Relaxed structures from a DFT study of the Zn vacancy at the Se core of the 30° Shockley partial in ZnSe (F-43m)

They can include metastable forms and reference structures, such as a clean host or a free molecule. Learned potentials proposed many of the starting structures, and made any amorphous part.

The defect in the dipole's cell (Se288Zn287, charge +1, net moment 1 μB), relaxed in r2SCAN:
575
Lattice="21.4935 -19.6491 0.9503 20.2659 19.6491 -1.1305 0 0 16.0278" pbc="T T T"
Zn 13.335 10.178 -0.459
Zn 27.233 10.254 -0.501
Se 22.651 6.129 -0.357
Zn 17.959 6.889 -0.366
Zn 24.941 6.971 -0.41
Se 17.978 9.359 -0.389
Se 24.933 9.414 -0.42
Zn 20.288 10.192 -0.377
Se 13.364 12.655 -0.445
Se 27.238 12.691 -0.447
Zn 15.695 13.455 -0.366
Zn 22.63 13.492 -0.37
Zn 22.699 3.681 -0.281
Se 20.318 12.652 -0.347
Se 22.681 15.946 -0.294
Zn 18.086 16.753 -0.262
Se 25.246 -0.419 -0.081
Zn 27.489 0.468 -0.102
Zn 18.452 -2.865 0.093
Zn 25.429 -2.876 0.111
Se 16.176 -3.717 0.186
Se 30.212 -3.619 0.223
Zn 16.236 -6.143 0.261
Zn 30.193 -6.122 0.308
Se 13.939 -7.001 0.384
Zn 9.29 -6.162 0.596
Zn 32.565 -2.917 0.573
Se 9.285 -3.727 0.709
Se 37.245 -3.727 0.664
Zn 11.588 -2.903 0.665
Zn 4.729 -2.854 0.791
Se 39.706 -0.433 0.811
Se 4.838 -0.397 0.894
Se 32.777 -0.419 0.863
Zn 37.424 0.407 0.863
Zn 2.551 0.434 0.956
Zn 9.363 0.403 1.016
Se 37.584 2.854 1.067
Se 9.754 2.837 1.235
Zn 5.082 3.707 1.15
Zn 33.081 3.788 1.209
Se 33.063 6.203 1.286
Zn 7.494 6.949 1.308
Se 11.578 -0.52 1.425
Zn 30.746 0.668 1.4
Zn 12.194 3.522 1.406
Se 30.751 3.033 1.453
Se 12.149 6.034 1.481
Zn 28.4 7.02 1.469
Se 14.49 9.345 1.549
Se 28.399 9.446 1.49
Se 19.163 6.103 1.643
Se 26.12 6.158 1.589
Zn 14.471 6.862 1.563
Zn 21.464 6.932 1.643
Se 21.458 9.386 1.625
Zn 16.809 10.167 1.609
Zn 23.762 10.22 1.59
Se 16.844 12.636 1.636
Se 23.774 12.669 1.627
Zn 26.081 13.501 1.568
Se 16.908 2.805 1.651
Se 23.885 2.858 1.73
Zn 19.192 3.643 1.709
Zn 26.147 3.722 1.657
Zn 19.163 13.466 1.66
Se 19.221 15.927 1.735
Zn 21.541 16.775 1.72
Se 14.932 -0.518 1.889
Se 21.778 -0.42 1.913
Se 28.709 -0.404 1.927
Zn 17.143 0.345 1.904
Zn 24.054 0.415 1.901
Se 24.236 -16.764 2.095
Zn 19.638 -15.949 2.136
Se 19.638 -3.689 2.106
Se 26.643 -3.665 2.137
Zn 21.932 -2.867 2.08
Se 19.701 -13.5 2.217
Se 26.646 -13.484 2.186
Zn 22.02 -12.669 2.181
Se 22.042 -10.215 2.213
Zn 24.361 -9.399 2.21
Se 24.357 -6.938 2.185
Zn 19.698 -6.135 2.193
Zn 26.675 -6.137 2.22
Zn 15.104 -2.865 2.248
Zn 28.966 -2.89 2.183
Zn 15.125 -12.661 2.31
Se 29.012 -10.225 2.273
Zn 17.421 -9.406 2.271
Se 17.397 -6.967 2.263
Se 31.359 -6.947 2.332
Se 15.109 -10.232 2.36
Zn 31.342 -9.436 2.371
Zn 12.792 -6.291 2.425
Zn 10.452 -9.417 2.513
Zn 33.698 -6.185 2.504
Se 12.854 -3.886 2.467
Se 10.448 -6.99 2.575
Se 33.745 -3.702 2.578
Zn 8.137 -2.886 2.721
Zn 36.099 -2.91 2.671
Se 5.831 -3.705 2.786
Zn 40.864 0.414 2.827
Se 8.103 -0.436 2.909
Se 36.247 -0.442 2.855
Zn 34.001 0.456 2.889
Se 1.393 -0.413 2.955
Zn 5.874 0.469 2.954
Zn 36.478 3.706 3.085
Se 6.221 2.897 3.164
Se 34.151 2.883 3.192
Zn 8.605 3.653 3.232
Se 8.644 6.12 3.323
Zn 31.905 7.01 3.31
Se 11.005 9.368 3.436
Se 13.413 2.756 3.529
Zn 29.549 3.821 3.474
Se 29.583 6.23 3.459
Zn 10.996 6.878 3.46
Zn 13.332 10.168 3.543
Zn 27.232 10.249 3.506
Zn 15.722 3.608 3.629
Se 15.668 6.078 3.587
Se 22.651 6.13 3.649
Zn 17.979 6.902 3.637
Zn 24.942 6.97 3.597
Se 17.979 9.366 3.617
Se 24.932 9.412 3.587
Zn 20.291 10.195 3.63
Se 13.362 12.647 3.56
Se 27.237 12.685 3.555
Zn 15.692 13.45 3.64
Zn 22.625 13.489 3.639
Se 20.419 2.849 3.729
Se 27.327 2.891 3.665
Zn 22.703 3.683 3.723
Se 20.314 12.652 3.66
Se 22.667 15.942 3.716
Zn 18.084 16.752 3.749
Se 11.58 -0.64 3.846
Se 18.353 -0.435 3.935
Se 25.244 -0.418 3.925
Zn 13.908 0.343 3.868
Zn 20.62 0.406 3.913
Zn 27.487 0.467 3.904
Se 20.764 -16.782 4.133
Zn 23.088 -15.939 4.103
Se 23.123 -3.679 4.098
Zn 18.491 -2.871 4.12
Zn 25.428 -2.874 4.119
Se 23.165 -13.485 4.181
Zn 18.564 -12.672 4.231
Zn 25.493 -12.668 4.19
Se 25.525 -10.205 4.217
Zn 20.882 -9.401 4.219
Se 20.866 -6.95 4.199
Se 27.865 -6.926 4.236
Zn 23.176 -6.135 4.182
Se 16.221 -3.741 4.242
Se 30.211 -3.62 4.23
Se 16.246 -13.504 4.304
Se 18.569 -10.226 4.271
Zn 27.852 -9.403 4.267
Zn 16.246 -6.173 4.285
Zn 30.191 -6.123 4.315
Zn 13.958 -9.454 4.392
Se 13.953 -7.033 4.429
Zn 11.631 -3.077 4.404
Se 11.625 -10.216 4.499
Zn 9.288 -6.171 4.596
Zn 32.564 -2.917 4.58
Se 9.291 -3.735 4.681
Se 37.243 -3.73 4.672
Zn 4.711 -2.861 4.806
Se 39.707 -0.434 4.826
Zn 9.403 0.384 4.834
Se 4.776 -0.406 4.944
Se 32.778 -0.42 4.871
Zn 37.425 0.407 4.874
Zn 2.507 0.438 4.989
Se 37.582 2.855 5.078
Se 9.814 2.79 5.226
Zn 5.071 3.713 5.169
Zn 33.081 3.788 5.218
Se 33.063 6.203 5.297
Zn 7.49 6.948 5.318
Zn 30.746 0.667 5.408
Se 30.751 3.033 5.462
Zn 12.211 3.536 5.489
Se 12.159 6.034 5.483
Zn 28.404 7.027 5.476
Se 28.406 9.453 5.496
Se 26.124 6.162 5.596
Zn 14.482 6.87 5.577
Se 14.492 9.349 5.556
Se 21.464 9.393 5.632
Zn 16.812 10.17 5.617
Zn 23.769 10.228 5.597
Se 16.844 12.639 5.644
Se 23.784 12.677 5.631
Zn 26.093 13.514 5.571
Se 16.936 2.834 5.68
Se 23.889 2.861 5.737
Zn 19.235 3.657 5.721
Zn 26.15 3.726 5.664
Se 19.173 6.113 5.651
Zn 21.475 6.94 5.651
Zn 19.165 13.467 5.669
Se 19.221 15.927 5.746
Zn 21.542 16.773 5.735
Se 21.795 -0.42 5.935
Se 28.708 -0.403 5.934
Zn 17.164 0.388 5.906
Zn 24.068 0.419 5.915
Se 14.888 -0.447 5.99
Se 24.225 -16.761 6.105
Zn 19.636 -15.948 6.147
Se 19.653 -3.692 6.134
Se 26.642 -3.663 6.144
Zn 21.945 -2.868 6.097
Se 19.699 -13.499 6.228
Se 26.641 -13.479 6.197
Zn 22.019 -12.669 6.191
Se 22.04 -10.214 6.222
Zn 24.359 -9.398 6.218
Se 24.356 -6.936 6.193
Zn 19.704 -6.139 6.208
Zn 26.673 -6.136 6.227
Zn 15.023 -2.886 6.202
Zn 28.965 -2.889 6.189
Zn 15.126 -12.666 6.327
Se 29.011 -10.227 6.278
Zn 17.424 -9.408 6.29
Se 17.402 -6.968 6.294
Se 31.36 -6.95 6.336
Se 15.115 -10.237 6.39
Zn 31.342 -9.44 6.372
Zn 12.781 -6.19 6.419
Se 12.756 -3.768 6.429
Zn 10.459 -9.4 6.517
Zn 33.698 -6.187 6.509
Se 10.455 -6.971 6.578
Se 33.745 -3.704 6.585
Zn 8.18 -2.851 6.713
Zn 36.1 -2.911 6.679
Se 5.864 -3.691 6.779
Se 8.249 -0.409 6.841
Zn 40.861 0.414 6.848
Se 36.247 -0.443 6.864
Zn 5.988 0.438 6.917
Zn 34.002 0.458 6.897
Se 1.388 -0.417 6.993
Zn 36.478 3.709 7.097
Se 6.247 2.885 7.156
Se 34.152 2.885 7.201
Zn 8.629 3.627 7.226
Se 8.654 6.105 7.316
Zn 31.907 7.023 7.317
Se 11.007 9.372 7.438
Zn 29.55 3.828 7.481
Se 29.586 6.237 7.466
Zn 10.997 6.884 7.466
Zn 27.236 10.258 7.512
Se 13.426 2.809 7.567
Se 15.679 6.1 7.6
Zn 17.993 6.916 7.648
Zn 24.947 6.975 7.604
Se 17.987 9.378 7.625
Se 24.936 9.418 7.593
Zn 13.334 10.172 7.551
Zn 20.3 10.204 7.637
Se 13.363 12.65 7.567
Se 27.243 12.693 7.559
Zn 15.694 13.453 7.648
Zn 22.638 13.497 7.645
Se 20.427 2.853 7.745
Se 27.329 2.895 7.674
Zn 15.74 3.637 7.664
Zn 22.712 3.686 7.733
Se 22.656 6.134 7.657
Se 20.325 12.661 7.667
Se 22.694 15.95 7.721
Zn 18.087 16.751 7.759
Se 11.515 -0.569 7.862
Se 18.331 -0.425 7.936
Se 25.249 -0.416 7.938
Zn 20.61 0.407 7.919
Zn 27.492 0.47 7.914
Zn 13.688 0.383 7.984
Se 20.764 -16.782 8.141
Zn 23.088 -15.94 8.116
Se 23.129 -3.679 8.114
Zn 18.463 -2.868 8.122
Zn 25.433 -2.873 8.13
Se 23.166 -13.486 8.19
Zn 18.564 -12.67 8.244
Zn 25.491 -12.665 8.202
Se 25.526 -10.203 8.224
Zn 20.885 -9.401 8.231
Se 20.869 -6.951 8.215
Se 27.866 -6.924 8.241
Zn 23.179 -6.136 8.193
Se 16.17 -3.691 8.229
Se 30.212 -3.618 8.235
Se 16.247 -13.5 8.322
Se 18.571 -10.224 8.289
Zn 27.853 -9.401 8.271
Zn 16.228 -6.132 8.292
Zn 30.192 -6.121 8.318
Zn 13.949 -9.407 8.397
Se 13.93 -6.976 8.426
Se 11.626 -10.201 8.506
Zn 11.594 -2.874 8.457
Zn 9.293 -6.151 8.598
Zn 32.564 -2.916 8.585
Se 9.294 -3.721 8.685
Se 37.245 -3.728 8.68
Zn 4.745 -2.853 8.803
Se 39.707 -0.436 8.842
Se 4.866 -0.397 8.935
Se 32.776 -0.418 8.877
Zn 9.579 0.393 8.889
Zn 37.425 0.405 8.884
Zn 2.575 0.432 8.992
Se 37.586 2.853 9.085
Se 9.812 2.835 9.249
Zn 5.094 3.704 9.163
Zn 33.082 3.798 9.225
Se 33.064 6.215 9.304
Zn 7.496 6.947 9.31
Zn 30.749 0.675 9.415
Se 30.753 3.04 9.469
Zn 12.19 3.579 9.522
Se 12.162 6.07 9.492
Zn 28.405 7.032 9.483
Se 28.406 9.459 9.504
Se 26.125 6.164 9.605
Zn 14.488 6.888 9.594
Se 14.497 9.364 9.564
Se 21.47 9.399 9.639
Zn 16.819 10.179 9.627
Zn 23.774 10.234 9.604
Se 23.793 12.684 9.639
Zn 26.103 13.523 9.576
Se 16.939 2.846 9.698
Se 23.888 2.862 9.749
Zn 19.238 3.665 9.736
Zn 26.15 3.728 9.673
Se 19.177 6.12 9.661
Zn 21.479 6.946 9.659
Se 16.852 12.646 9.651
Zn 19.173 13.472 9.676
Zn 21.562 16.776 9.738
Se 19.236 15.932 9.752
Se 21.781 -0.417 9.942
Se 28.713 -0.401 9.942
Zn 17.161 0.401 9.923
Zn 24.058 0.419 9.922
Se 14.883 -0.423 10.003
Se 24.246 -16.764 10.107
Se 19.633 -3.685 10.134
Zn 21.931 -2.866 10.101
Zn 19.64 -15.951 10.156
Se 19.704 -13.503 10.235
Se 26.649 -13.486 10.199
Zn 22.023 -12.67 10.201
Se 22.047 -10.217 10.229
Zn 24.364 -9.399 10.227
Se 24.362 -6.938 10.201
Zn 19.693 -6.132 10.214
Zn 26.678 -6.136 10.234
Se 26.647 -3.663 10.152
Zn 15.002 -2.864 10.238
Zn 28.969 -2.888 10.197
Zn 15.12 -12.635 10.335
Se 29.013 -10.226 10.278
Zn 17.415 -9.385 10.295
Se 17.384 -6.942 10.298
Se 31.36 -6.944 10.34
Se 15.101 -10.201 10.398
Zn 31.342 -9.432 10.374
Zn 12.768 -6.151 10.437
Se 12.726 -3.728 10.448
Zn 10.458 -9.39 10.524
Zn 33.699 -6.184 10.515
Se 10.451 -6.961 10.585
Se 33.745 -3.701 10.591
Zn 36.099 -2.91 10.686
Zn 8.2 -2.845 10.714
Se 5.881 -3.679 10.791
Zn 40.887 0.412 10.85
Se 8.346 -0.396 10.868
Se 36.242 -0.442 10.871
Zn 6.056 0.439 10.935
Zn 33.999 0.46 10.902
Se 1.423 -0.414 10.989
Zn 36.478 3.709 11.098
Se 6.258 2.889 11.162
Se 34.152 2.886 11.205
Zn 8.625 3.667 11.237
Se 8.652 6.138 11.321
Zn 31.908 7.033 11.325
Se 11.006 9.397 11.443
Zn 29.551 3.833 11.488
Se 29.588 6.242 11.473
Zn 10.993 6.915 11.472
Zn 27.236 10.259 11.52
Se 13.404 2.836 11.58
Se 15.677 6.106 11.611
Zn 24.945 6.975 11.612
Se 17.99 9.38 11.633
Se 24.936 9.418 11.602
Zn 13.337 10.181 11.561
Zn 20.302 10.205 11.645
Se 13.366 12.658 11.574
Se 27.24 12.695 11.57
Se 27.33 2.897 11.68
Zn 15.725 3.639 11.686
Zn 22.704 3.685 11.744
Se 22.654 6.133 11.666
Zn 17.99 6.917 11.659
Se 20.33 12.663 11.674
Zn 15.697 13.457 11.655
Zn 22.643 13.5 11.652
Se 22.704 15.954 11.729
Se 20.419 2.853 11.759
Zn 18.09 16.753 11.761
Se 18.314 -0.422 11.947
Se 25.248 -0.417 11.941
Zn 20.594 0.408 11.93
Zn 27.491 0.471 11.919
Zn 13.786 0.427 12.02
Se 20.776 -16.784 12.147
Zn 23.103 -15.945 12.119
Se 23.127 -3.68 12.112
Zn 18.445 -2.864 12.127
Zn 25.432 -2.873 12.134
Se 23.174 -13.49 12.196
Zn 18.566 -12.67 12.244
Zn 25.501 -12.671 12.206
Se 25.531 -10.208 12.231
Zn 20.887 -9.401 12.233
Se 20.871 -6.951 12.212
Se 27.869 -6.927 12.248
Zn 23.179 -6.136 12.196
Se 30.213 -3.619 12.244
Se 11.593 -0.551 12.233
Se 16.249 -13.5 12.315
Se 18.574 -10.225 12.281
Zn 27.857 -9.404 12.276
Zn 16.213 -6.108 12.306
Zn 30.194 -6.122 12.327
Se 16.147 -3.668 12.255
Zn 13.939 -9.363 12.412
Se 11.626 -10.189 12.514
Se 13.904 -6.924 12.46
Zn 11.6 -2.924 12.511
Zn 9.29 -6.158 12.608
Zn 32.565 -2.916 12.593
Se 9.293 -3.725 12.7
Se 37.248 -3.725 12.685
Zn 4.758 -2.849 12.814
Se 39.708 -0.433 12.836
Se 4.904 -0.394 12.943
Se 32.775 -0.418 12.883
Zn 37.426 0.407 12.885
Zn 9.542 0.473 12.945
Zn 2.603 0.429 12.996
Se 37.587 2.855 13.087
Zn 5.097 3.7 13.171
Zn 33.081 3.793 13.23
Se 9.808 2.888 13.252
Se 33.064 6.209 13.307
Zn 7.498 6.955 13.325
Zn 30.746 0.671 13.42
Se 30.752 3.036 13.474
Se 12.153 6.104 13.49
Zn 28.406 7.035 13.49
Se 28.41 9.463 13.511
Zn 12.23 3.62 13.6
Se 26.126 6.165 13.611
Zn 14.484 6.889 13.609
Se 14.498 9.367 13.572
Se 21.464 9.393 13.647
Zn 16.818 10.178 13.634
Zn 23.769 10.231 13.612
Se 23.791 12.682 13.648
Zn 26.1 13.523 13.589
Se 16.908 2.822 13.707
Zn 19.2 3.647 13.747
Zn 26.15 3.728 13.679
Se 19.166 6.108 13.669
Zn 21.467 6.938 13.667
Se 16.85 12.646 13.658
Zn 19.171 13.471 13.681
Zn 21.553 16.774 13.739
Se 23.889 2.861 13.754
Se 19.23 15.93 13.756
Se 21.787 -0.421 13.938
Se 28.71 -0.403 13.948
Zn 17.026 0.343 13.899
Zn 24.06 0.419 13.925
Se 24.251 -16.766 14.115
Se 19.638 -3.69 14.127
Zn 21.932 -2.869 14.101
Zn 19.642 -15.95 14.157
Se 19.704 -13.501 14.237
Se 26.654 -13.489 14.208
Zn 22.024 -12.67 14.203
Se 22.046 -10.216 14.234
Zn 24.364 -9.399 14.231
Se 24.36 -6.938 14.206
Zn 19.699 -6.133 14.212
Zn 26.678 -6.138 14.24
Se 26.645 -3.665 14.157
Zn 28.967 -2.889 14.204
Se 14.743 -0.348 14.151
Zn 15.123 -12.653 14.329
Se 29.014 -10.221 14.29
Zn 17.423 -9.399 14.29
Se 17.397 -6.961 14.28
Zn 15.002 -2.741 14.261
Se 15.111 -10.223 14.376
Zn 31.344 -9.432 14.39
Se 31.361 -6.943 14.351
Zn 10.463 -9.382 14.535
Zn 33.7 -6.182 14.524
Zn 12.748 -6.072 14.488
Se 10.452 -6.949 14.6
Se 33.746 -3.7 14.598
Se 12.7 -3.627 14.572
Zn 8.211 -2.864 14.738
Zn 36.1 -2.909 14.691
Se 5.885 -3.679 14.807
Zn 40.875 0.414 14.846
Se 8.383 -0.409 14.921
Se 36.245 -0.441 14.874
Zn 34 0.458 14.908
Se 1.406 -0.415 14.972
Zn 6.077 0.434 14.963
Zn 36.478 3.707 15.103
Se 6.25 2.885 15.176
Se 34.152 2.885 15.211
Zn 8.611 3.67 15.245
Se 8.652 6.138 15.337
Zn 31.905 7.017 15.329
Se 13.322 2.655 15.525
Zn 29.549 3.825 15.494
Se 29.584 6.234 15.479
Zn 11.003 6.899 15.493
Se 11.006 9.387 15.459
Se 15.655 6.051 15.611
Se 27.328 2.893 15.687
Zn 15.567 3.549 15.656
Se 20.416 2.846 15.757
Se 18.314 -0.431 15.916
Zn 20.586 0.399 15.915
Zn 23.098 -15.943 16.122
Se 23.124 -3.68 16.118
Se 20.772 -16.782 16.152
Se 23.17 -13.488 16.201
Zn 18.565 -12.672 16.249
Zn 25.498 -12.668 16.209
Se 25.528 -10.206 16.238
Zn 20.885 -9.401 16.238
Se 20.868 -6.95 16.218
Zn 23.177 -6.136 16.202
Se 16.247 -13.502 16.319
Se 18.572 -10.227 16.287
Zn 27.856 -9.403 16.288
Se 27.867 -6.926 16.257
Zn 13.951 -9.427 16.39
Se 11.625 -10.207 16.517
